Crystal & Space group & System & Functional & Remark & Net spin moment of the cell [μB] & Largest spin moment on one atom [μB] \\
\hline
wurtzite GaP & P63mc & Te substituting for Ga, 1 in 18 & PBEsol & doubtful & 0.241 & 0.033 \\
NiY$_6$I$_{10}$ & P$\bar{1}$ & substitutional Te impurity at the I site (site 2 of 5), x_Te = 10% & r2SCAN & - & 1 & 0.105 \\